Simulation summary

a-InGaZnO4 at a low density of 5.24 g/cm³, O atom (neighbours Ga at 1.84 Å (which has 4 O), Ga at 1.89 Å (3 O), Zn at 1.99 Å (4 O); 2.87 Å from the defect) at an O vacancy (charge +1; the missing O was bonded to 2 Ga and 1 Zn; nearest metals Ga at 1.7 Å, Ga at 1.8 Å, Zn at 3.3 Å, Ga at 3.9 Å and In at 3.9 Å) | r2SCAN (remark: not checked against measurements; a learned potential made the glass; this form is never the stable one in HSE06) | ¹⁷O isotropic hyperfine coupling constant -73.5 MHz | ¹⁷O hyperfine coupling Axx (smallest-magnitude principal value) -65.2 MHz | intermediate-magnitude principal value of the ¹⁷O hyperfine tensor -65.3 MHz | principal ¹⁷O hyperfine coupling constant of largest magnitude -90.0 MHz
non-crystalline In–Ga–Zn oxide with [In]:[Ga]:[Zn] = 2:1:1, O atom (neighbours Zn at 1.96 Å (which has 5 O), Zn at 1.96 Å (4 O), In at 2.18 Å (6 O), In at 2.33 Å (5 O); 2.32 Å from the defect) at interstitial H (charge 0; as H on metal; nearest metals Zn at 1.7 Å, In at 2.1 Å, Zn at 2.6 Å, In at 2.8 Å and In at 3.0 Å) | HSE06 on r2SCAN geometries (remark: a learned potential made the glass; the structure isn't a minimum in HSE06; this form is never the stable one in HSE06) | ¹⁷O isotropic hyperfine coupling constant -27.7 MHz | ¹⁷O hyperfine coupling Axx (smallest-magnitude principal value) -1.7 MHz | intermediate-magnitude principal value of the ¹⁷O hyperfine tensor -1.9 MHz | principal ¹⁷O hyperfine coupling constant of largest magnitude -79.5 MHz
a-In-Ga-O (cation ratio In:Ga = 1:5), O atom (neighbours Ga at 1.85 Å (which has 4 O), Ga at 1.92 Å (4 O), Ga at 1.95 Å (4 O); 3.16 Å from the defect) at an O vacancy (charge +1; the missing O was bonded to 1 In and 2 Ga; nearest metals Ga at 1.9 Å, In at 2.2 Å, Ga at 2.4 Å, Ga at 3.4 Å and Ga at 3.7 Å) | HSE06 on r2SCAN geometries (remark: not checked against measurements; a learned potential made the glass; this form is never the stable one in HSE06) | ¹⁷O isotropic hyperfine coupling constant -45.3 MHz | ¹⁷O hyperfine coupling Axx (smallest-magnitude principal value) -39.1 MHz | intermediate-magnitude principal value of the ¹⁷O hyperfine tensor -39.4 MHz | principal ¹⁷O hyperfine coupling constant of largest magnitude -57.4 MHz
a-Ga2O3, O atom (neighbours Ga at 1.91 Å (which has 5 O), Ga at 2.02 Å (6 O), Ga at 2.33 Å (5 O); H at 0.996 Å; 1.0 Å from the defect) at interstitial H (charge 0; as a hydroxyl; nearest metals Ga at 2.1 Å, Ga at 2.5 Å, Ga at 2.6 Å, Ga at 3.0 Å and Ga at 3.0 Å) | r2SCAN (remark: not checked against measurements; a learned potential made the glass; it may ionize in a larger cell; this form is never the stable one in HSE06) | ¹⁷O isotropic hyperfine coupling constant -124 MHz | ¹⁷O hyperfine coupling Axx (smallest-magnitude principal value) -112 MHz | intermediate-magnitude principal value of the ¹⁷O hyperfine tensor -112 MHz | principal ¹⁷O hyperfine coupling constant of largest magnitude -147 MHz
non-crystalline In–Ga–Zn oxide with [In]:[Ga]:[Zn] = 3:1:1, O atom (neighbours Ga at 1.92 Å (which has 3 O), Zn at 1.95 Å (4 O), In at 2.06 Å (4 O), In at 2.31 Å (5 O); 2.47 Å from the defect) at an O vacancy (charge +1; the missing O was bonded to 2 In, 1 Ga and 1 Zn; nearest metals Ga at 1.6 Å, In at 2.2 Å, In at 2.3 Å, Zn at 2.6 Å and Ga at 3.2 Å) | LAK on r2SCAN geometries (remark: not checked against measurements; a learned potential made the glass; the structure isn't a minimum in HSE06; it may ionize in a larger cell; this form is never the stable one in HSE06) | ¹⁷O isotropic hyperfine coupling constant -80.0 MHz | ¹⁷O hyperfine coupling Axx (smallest-magnitude principal value) -68.0 MHz | intermediate-magnitude principal value of the ¹⁷O hyperfine tensor -68.0 MHz | principal ¹⁷O hyperfine coupling constant of largest magnitude -104 MHz
non-crystalline In–Ga–Zn oxide with [In]:[Ga]:[Zn] = 1:1:2, O atom (neighbours Zn at 1.94 Å (which has 4 O), In at 2.16 Å (6 O), In at 2.21 Å (4 O), In at 2.22 Å (5 O); 2.89 Å from the defect) at an O vacancy holding two H (charge +1; as H2; the missing O was bonded to 2 In and 2 Zn; nearest metals In at 2.1 Å, Zn at 2.3 Å, In at 2.6 Å, Zn at 3.0 Å and Ga at 3.4 Å) | r2SCAN (remark: not checked against measurements; a learned potential made the glass; it may ionize in a larger cell; this form is never the stable one in HSE06) | ¹⁷O isotropic hyperfine coupling constant -96.0 MHz | ¹⁷O hyperfine coupling Axx (smallest-magnitude principal value) -87.0 MHz | intermediate-magnitude principal value of the ¹⁷O hyperfine tensor -87.0 MHz | principal ¹⁷O hyperfine coupling constant of largest magnitude -112 MHz
a-In-Zn-O (cation ratio In:Zn = 1:2), O atom (neighbours Zn at 1.91 Å (which has 4 O), In at 2.20 Å (5 O), In at 2.21 Å (6 O), In at 2.26 Å (4 O); 1.77 Å from the defect) at an O vacancy (charge +1; the missing O was bonded to 1 In and 3 Zn; nearest metals Zn at 1.7 Å, In at 1.8 Å, Zn at 2.2 Å, Zn at 2.7 Å and In at 3.2 Å) | LAK on r2SCAN geometries (remark: not checked against measurements; a learned potential made the glass; it may ionize in a larger cell; this form is never the stable one in HSE06) | ¹⁷O isotropic hyperfine coupling constant -98.0 MHz | ¹⁷O hyperfine coupling Axx (smallest-magnitude principal value) -89.0 MHz | intermediate-magnitude principal value of the ¹⁷O hyperfine tensor -89.0 MHz | principal ¹⁷O hyperfine coupling constant of largest magnitude -116 MHz
amorphous In-Ga-Zn oxide (In:Ga:Zn = 3:1:2), O atom (neighbours Ga at 1.86 Å (which has 4 O), Ga at 1.88 Å (4 O), Ga at 1.89 Å (3 O); 3.09 Å from the defect) at an O vacancy holding one H (charge 0; as H on metal; the missing O was bonded to 3 In and 1 Ga; nearest metals Zn at 1.7 Å, Ga at 1.8 Å, In at 2.5 Å, Zn at 2.9 Å and Zn at 3.5 Å) | r2SCAN (remark: not checked against measurements; a learned potential made the glass; this form is never the stable one in HSE06) | ¹⁷O isotropic hyperfine coupling constant -62.5 MHz | ¹⁷O hyperfine coupling Axx (smallest-magnitude principal value) -53.2 MHz | intermediate-magnitude principal value of the ¹⁷O hyperfine tensor -53.6 MHz | principal ¹⁷O hyperfine coupling constant of largest magnitude -80.6 MHz
a-In-Zn-O (cation ratio In:Zn = 1:3), O atom (neighbours Zn at 1.92 Å (which has 4 O), Zn at 1.94 Å (4 O), In at 2.05 Å (3 O); 2.83 Å from the defect) at an O vacancy (charge +1; the missing O was bonded to 2 In and 2 Zn; nearest metals In at 1.8 Å, In at 2.3 Å, Zn at 2.5 Å, Zn at 2.9 Å and Zn at 2.9 Å) | r2SCAN (remark: not checked against measurements; a learned potential made the glass; it may ionize in a larger cell; this form is never the stable one in HSE06) | ¹⁷O isotropic hyperfine coupling constant -68.0 MHz | ¹⁷O hyperfine coupling Axx (smallest-magnitude principal value) -49.0 MHz | intermediate-magnitude principal value of the ¹⁷O hyperfine tensor -50.0 MHz | principal ¹⁷O hyperfine coupling constant of largest magnitude -105 MHz
amorphous In-Ga-Zn oxide (In:Ga:Zn = 1:2:1), O atom (neighbours Ga at 1.81 Å (which has 3 O), In at 2.07 Å (5 O), Zn at 2.07 Å (4 O); 4.4 Å from the defect) at an O vacancy holding one H (charge 0; as H on metal; the missing O was bonded to 1 In, 1 Ga and 1 Zn; nearest metals Ga at 1.8 Å, In at 2.1 Å, Zn at 2.5 Å, Ga at 2.9 Å and Zn at 3.1 Å) | HSE06 on r2SCAN geometries (remark: not checked against measurements; a learned potential made the glass; it may ionize in a larger cell; this form is never the stable one in HSE06) | ¹⁷O isotropic hyperfine coupling constant -31.9 MHz | ¹⁷O hyperfine coupling Axx (smallest-magnitude principal value) -21.3 MHz | intermediate-magnitude principal value of the ¹⁷O hyperfine tensor -22.2 MHz | principal ¹⁷O hyperfine coupling constant of largest magnitude -52.1 MHz
non-crystalline In–Ga–Zn oxide with [In]:[Ga]:[Zn] = 1:1:4, O atom (neighbours Zn at 1.88 Å (which has 4 O), In at 2.06 Å (3 O), In at 2.14 Å (5 O); 2.91 Å from the defect) at an O vacancy holding one H (charge 0; as H on metal; the missing O was bonded to 2 In and 2 Zn; nearest metals In at 1.9 Å, In at 2.2 Å, Zn at 2.3 Å, Zn at 2.5 Å and In at 3.5 Å) | r2SCAN (remark: not checked against measurements; a learned potential made the glass; it may ionize in a larger cell; this form is never the stable one in HSE06) | ¹⁷O isotropic hyperfine coupling constant -62.3 MHz | ¹⁷O hyperfine coupling Axx (smallest-magnitude principal value) -50.1 MHz | intermediate-magnitude principal value of the ¹⁷O hyperfine tensor -50.4 MHz | principal ¹⁷O hyperfine coupling constant of largest magnitude -86.3 MHz
amorphous In-Ga-Zn oxide (In:Ga:Zn = 2:1:3), O atom (neighbours Zn at 1.93 Å (which has 4 O), Ga at 1.96 Å (6 O), In at 2.16 Å (4 O), Ga at 2.24 Å (5 O); 4.01 Å from the defect) at an O vacancy holding one H (charge 0; as H on metal; the missing O was bonded to 2 In, 1 Ga and 1 Zn; nearest metals Zn at 2.1 Å, In at 2.2 Å, In at 2.2 Å, Ga at 2.2 Å and Zn at 3.4 Å) | r2SCAN (remark: not checked against measurements; a learned potential made the glass; this form is never the stable one in HSE06) | ¹⁷O isotropic hyperfine coupling constant -26.3 MHz | ¹⁷O hyperfine coupling Axx (smallest-magnitude principal value) -10.1 MHz | intermediate-magnitude principal value of the ¹⁷O hyperfine tensor -10.2 MHz | principal ¹⁷O hyperfine coupling constant of largest magnitude -58.5 MHz
a-In-Ga-O (cation ratio In:Ga = 3:1), O atom (neighbours Ga at 1.81 Å (which has 3 O), In at 2.11 Å (5 O), In at 2.15 Å (6 O); 2.98 Å from the defect) at an O vacancy (charge +1; the missing O was bonded to 2 In and 2 Ga; nearest metals Ga at 1.8 Å, Ga at 2.2 Å, In at 2.5 Å, In at 2.6 Å and In at 3.6 Å) | HSE06 on r2SCAN geometries (remark: not checked against measurements; a learned potential made the glass; it may ionize in a larger cell; this form is never the stable one in HSE06) | ¹⁷O isotropic hyperfine coupling constant -63.5 MHz | ¹⁷O hyperfine coupling Axx (smallest-magnitude principal value) -54.7 MHz | intermediate-magnitude principal value of the ¹⁷O hyperfine tensor -55.2 MHz | principal ¹⁷O hyperfine coupling constant of largest magnitude -80.5 MHz
amorphous In-Ga-Zn oxide (In:Ga:Zn = 1:3:6), O atom (neighbours Ga at 1.85 Å (which has 4 O), Zn at 1.89 Å (3 O), Zn at 1.99 Å (4 O); 3.27 Å from the defect) at an O vacancy (charge +1; the missing O was bonded to 4 Zn; nearest metals Zn at 1.9 Å, Zn at 2.0 Å, Zn at 2.8 Å, Zn at 2.9 Å and Zn at 3.2 Å) | HSE06 on r2SCAN geometries (remark: not checked against measurements; a learned potential made the glass; this form is never the stable one in HSE06) | ¹⁷O isotropic hyperfine coupling constant -34.7 MHz | ¹⁷O hyperfine coupling Axx (smallest-magnitude principal value) -28.7 MHz | intermediate-magnitude principal value of the ¹⁷O hyperfine tensor -29.1 MHz | principal ¹⁷O hyperfine coupling constant of largest magnitude -46.3 MHz
amorphous In-Zn oxide (In:Zn = 5:1), O atom (neighbours In at 2.10 Å (which has 5 O), In at 2.25 Å (4 O), In at 2.41 Å (6 O), In at 2.42 Å (6 O); 2.83 Å from the defect) at an O vacancy (charge +1; the missing O was bonded to 3 In; nearest metals In at 2.1 Å, In at 2.5 Å, In at 2.6 Å, In at 3.1 Å and In at 3.3 Å) | HSE06 on r2SCAN geometries (remark: not checked against measurements; a learned potential made the glass; it may ionize in a larger cell; this form is never the stable one in HSE06) | ¹⁷O isotropic hyperfine coupling constant -84.0 MHz | ¹⁷O hyperfine coupling Axx (smallest-magnitude principal value) -68.0 MHz | intermediate-magnitude principal value of the ¹⁷O hyperfine tensor -69.0 MHz | principal ¹⁷O hyperfine coupling constant of largest magnitude -116 MHz
a-In-Ga-O (cation ratio In:Ga = 1:2), O atom (neighbours Ga at 1.80 Å (which has 3 O), Ga at 1.84 Å (4 O), In at 2.17 Å (6 O); 3.1 Å from the defect) at an O vacancy (charge +1; the missing O was bonded to 1 In and 3 Ga; nearest metals Ga at 1.8 Å, Ga at 1.8 Å, Ga at 2.3 Å, In at 2.8 Å and Ga at 3.1 Å) | LAK on r2SCAN geometries (remark: not checked against measurements; a learned potential made the glass; this form is never the stable one in HSE06) | ¹⁷O isotropic hyperfine coupling constant -43.2 MHz | ¹⁷O hyperfine coupling Axx (smallest-magnitude principal value) -35.6 MHz | intermediate-magnitude principal value of the ¹⁷O hyperfine tensor -35.7 MHz | principal ¹⁷O hyperfine coupling constant of largest magnitude -58.3 MHz
a-In-Ga-O (cation ratio In:Ga = 1:1), O atom (neighbours Ga at 1.84 Å (which has 4 O), In at 2.12 Å (5 O), In at 2.20 Å (5 O); 2.53 Å from the defect) at an O vacancy (charge +1; the missing O was bonded to 2 In and 1 Ga; nearest metals In at 1.9 Å, In at 2.0 Å, Ga at 2.3 Å, Ga at 3.6 Å and Ga at 3.6 Å) | HSE06 on r2SCAN geometries (remark: not checked against measurements; a learned potential made the glass; this form is never the stable one in HSE06) | ¹⁷O isotropic hyperfine coupling constant -50.5 MHz | ¹⁷O hyperfine coupling Axx (smallest-magnitude principal value) -42.4 MHz | intermediate-magnitude principal value of the ¹⁷O hyperfine tensor -42.8 MHz | principal ¹⁷O hyperfine coupling constant of largest magnitude -66.2 MHz
a-In-Zn-O (cation ratio In:Zn = 1:5), O atom (neighbours Zn at 1.89 Å (which has 3 O), Zn at 1.91 Å (4 O), In at 2.03 Å (4 O); 3.22 Å from the defect) at an O vacancy (charge +1; the missing O was bonded to 1 In and 3 Zn; nearest metals Zn at 1.3 Å, Zn at 1.7 Å, Zn at 2.3 Å, In at 2.6 Å and Zn at 3.3 Å) | r2SCAN (remark: not checked against measurements; a learned potential made the glass; it may ionize in a larger cell; this form is never the stable one in HSE06) | ¹⁷O isotropic hyperfine coupling constant -21.4 MHz | ¹⁷O hyperfine coupling Axx (smallest-magnitude principal value) -13.9 MHz | intermediate-magnitude principal value of the ¹⁷O hyperfine tensor -14.5 MHz | principal ¹⁷O hyperfine coupling constant of largest magnitude -35.8 MHz
a-Ga-Zn-O (cation ratio Ga:Zn = 5:1), O atom (neighbours Ga at 1.85 Å (which has 4 O), Zn at 1.88 Å (4 O), Zn at 1.91 Å (5 O); 5.19 Å from the defect) at an O vacancy holding one H (charge 0; as H on metal; the missing O was bonded to 3 Ga; nearest metals Ga at 1.8 Å, Ga at 1.9 Å, Ga at 2.3 Å, Ga at 2.9 Å and Ga at 3.3 Å) | LAK on r2SCAN geometries (remark: not checked against measurements; a learned potential made the glass; this form is never the stable one in HSE06) | ¹⁷O isotropic hyperfine coupling constant -77.0 MHz | ¹⁷O hyperfine coupling Axx (smallest-magnitude principal value) -63.0 MHz | intermediate-magnitude principal value of the ¹⁷O hyperfine tensor -63.0 MHz | principal ¹⁷O hyperfine coupling constant of largest magnitude -106 MHz
non-crystalline In–Ga–Zn oxide with [In]:[Ga]:[Zn] = 1:3:2, O atom (neighbours Ga at 1.86 Å (which has 3 O), Ga at 1.90 Å (4 O), In at 2.10 Å (5 O); 2.29 Å from the defect) at an O vacancy (charge +1; the missing O was bonded to 1 In, 1 Ga and 1 Zn; nearest metals Ga at 1.7 Å, Zn at 2.0 Å, In at 2.5 Å, Ga at 3.1 Å and In at 3.4 Å) | r2SCAN (remark: not checked against measurements; a learned potential made the glass; this form is never the stable one in HSE06) | ¹⁷O isotropic hyperfine coupling constant -65.3 MHz | ¹⁷O hyperfine coupling Axx (smallest-magnitude principal value) -56.2 MHz | intermediate-magnitude principal value of the ¹⁷O hyperfine tensor -56.7 MHz | principal ¹⁷O hyperfine coupling constant of largest magnitude -83.1 MHz
amorphous In-Ga-Zn oxide (In:Ga:Zn = 1:4:1), O atom (neighbours Ga at 1.82 Å (which has 3 O), Ga at 1.99 Å (5 O), In at 2.18 Å (5 O); 5.64 Å from the defect) at an O vacancy holding one H (charge 0; as H on metal; the missing O was bonded to 1 In, 1 Ga and 2 Zn; nearest metals Zn at 1.7 Å, Zn at 1.9 Å, Ga at 2.2 Å, In at 2.4 Å and Ga at 3.5 Å) | r2SCAN (remark: not checked against measurements; a learned potential made the glass; this form is never the stable one in HSE06) | ¹⁷O isotropic hyperfine coupling constant -47.6 MHz | ¹⁷O hyperfine coupling Axx (smallest-magnitude principal value) -30.1 MHz | intermediate-magnitude principal value of the ¹⁷O hyperfine tensor -30.5 MHz | principal ¹⁷O hyperfine coupling constant of largest magnitude -82.2 MHz
amorphous In-Ga-Zn oxide (In:Ga:Zn = 5:1:6), O atom (neighbours Zn at 2.02 Å (which has 4 O), In at 2.08 Å (5 O), In at 2.33 Å (4 O), In at 2.36 Å (6 O); 4.62 Å from the defect) at an O vacancy holding one H (charge 0; as H on metal; the missing O was bonded to 3 In and 1 Zn; nearest metals Zn at 1.9 Å, In at 2.5 Å, Zn at 2.6 Å, In at 2.6 Å and In at 2.8 Å) | LAK on r2SCAN geometries (remark: not checked against measurements; a learned potential made the glass; the structure isn't a minimum in HSE06; it may ionize in a larger cell; this form is never the stable one in HSE06) | ¹⁷O isotropic hyperfine coupling constant -83.0 MHz | ¹⁷O hyperfine coupling Axx (smallest-magnitude principal value) -76.0 MHz | intermediate-magnitude principal value of the ¹⁷O hyperfine tensor -76.0 MHz | principal ¹⁷O hyperfine coupling constant of largest magnitude -97.0 MHz